{"compound": "Sc2Hf5N8", "space_group": "I4/mmm", "method": "DFT-r2SCAN", "calculated electronic band gap [eV]": 0.00}
{"compound": "orthorhombic ZrSi", "space_group": "Cmcm", "method": "DFT-r2SCAN", "bulk elastic modulus [GPa]": 124}